DFT (r2SCAN) gives Pt3PdCoNiSi6 (space group #6) a bulk elastic modulus of 190 GPa.

DFT (LDA) gives a Ti2In3(100) slab (space group #83) (10.1 Å film) (remark: doubtful: it includes the strain energy of another functional's geometry) a surface energy γ of 1.53 J/m².

optPBE-vdW predicts that an Al_Si center in LaCu2GeSi (space group #107) (1 in 5) has an average DOS within approximately ±0.4 eV of the Fermi level of 0.323 states/eV per atom.

DFT-PBEsol predicts that a C_N center in Ti5Ge3N (space group #193) (1 in 4) has an energy of substitution of 1.97 eV.

MACE-MPA-0 (machine-learned potential) gives In2GaAs2Sb (space group #119) a bulk elastic modulus of 49 GPa.

MACE-MPA-0 (machine-learned potential) predicts that Y2Rh3Cu (space group #166) has a Hill shear modulus of 39.78 GPa, a modulus of elasticity (Hill average) of 107.8 GPa, a C11 of 193.5 GPa, a C12 of 105.2 GPa, a C13 of 85.69 GPa and a C33 of 182.3 GPa.

hybrid DFT (HSE06) predicts that a neutral V_Al center (next to 4 As) in GaAlAsSb (space group #115) (32-atom cell) has a computed largest spacing between adjacent energy levels near the Fermi level of 0.838 eV and a computed energy separation between the highest filled and lowest empty states of 0.000 eV.

PBEsol+SOC gives LaCo2 (space group #191) a total magnetic moment per atom of 0.43 Bohr magnetons per atom.

DFT (r2SCAN) gives a BaScAuS3(110) slab (space group #63) (7.6 Å film) a surface energy γ of 0.44 J/m².

DFT (r2SCAN) gives GaAl4N5 (space group #82) (remark: doubtful) a direction-averaged hole mass mh (harmonic mean) of 0.645 m0.

DFT-PBEsol gives the (110) surface of Hf2ZrCo3 (space group P4/mmm) (6.6 Å film) an average DOS within approximately ±0.2 eV of the Fermi level of 0.700 states/eV per atom and a maximum spin magnetic moment on a single atom of 0.000 μB.

hybrid DFT (HSE06) gives a KAsF6(010) slab (space group #12) (3.8 Å film) an EA of 2.38 eV.